compound & space group & method & C$_{V}$/V (r2SCAN+U, harmonic, T = 298 K) [MJ/(m³·K)] \\
\hline
LiVO$_{2}$ & I4$_{1}$/amd, #141 & derived from harmonic phonons (r²SCAN+U, with PBEsol+U's Born charges) & 3.48 \\
trirutile LiZnCrF$_{6}$ & P4$_{2}$nm, #102 & derived from harmonic phonons (r²SCAN+U, with PBEsol+U's Born charges) & 3.14 \\
Li$_{9}$Cr$_{2}$F$_{15}$ & P-3, #147 & derived from harmonic phonons (r²SCAN+U, with PBEsol+U's Born charges) & 3.52 \\
Li2CrO2F & P-3m1 & derived from harmonic phonons (r²SCAN+U, with PBE+U's Born charges) & 3.68 \\
Li$_{2}$Ni$_{5}$FeO$_{8}$ & Cmmm, #65 & r²SCAN+U & 3.73 \\
Li4MoO5 & P-1 & r²SCAN+U & 3.48 \\
LiVPO$_{4}$ & P4$_{1}$22, #91 & derived from harmonic phonons (r²SCAN+U, with PBEsol+U's Born charges) & 2.94 \\
layered Li2MnO3 & C2/m & derived from harmonic phonons (r²SCAN+U, with PBEsol+U's Born charges) & 3.59 \\